Simulation summary

Ga3AlP3As (R3m), -3% biaxial strain in the (11-20) plane by GGA-PBEsol → electron effective mass m* 0.35 m₀
LaLuTa2O8 (P2) by GGA-PBE (remark: doubtful) → electron effective mass m* 2.20 m₀
gamma-HMnO2 (P21/c) by GGA-PBEsol → electron effective mass m* 1.53 m₀
SnGeSi2O8 (Pm), at 7.5 GPa by PBE+D3(BJ) → electron effective mass m* 0.32 m₀
CdPb3O4 (P4mm), on the lattice of CdSn3O4 by PBE+D3 (remark: doubtful) → electron effective mass m* 0.77 m₀
tungsten disulfide, 2D sheet by r²SCAN → electron effective mass m* 0.29 m₀
NaLaScNbO6 (C2/m), +3% uniaxial strain along [100] by GGA-PBEsol (remark: doubtful) → electron effective mass m* 0.84 m₀
Mg4SnGeSi2O12 (P1), +2% biaxial strain in the (100) plane, other dimensions held by LDA → electron effective mass m* 0.46 m₀
Al6PAs5 (Pm), -1.5% biaxial strain in the (001) plane by LDA → electron effective mass m* 0.30 m₀
SnGeO2 (P4mm) by r2SCAN+rVV10 → electron effective mass m* 0.26 m₀
ScInSi2O7 (C2/m) by r2SCAN+rVV10 → electron effective mass m* 0.49 m₀
AsSb3STe5 (R3m) by PBE+D3(BJ) (remark: doubtful) → electron effective mass m* 0.23 m₀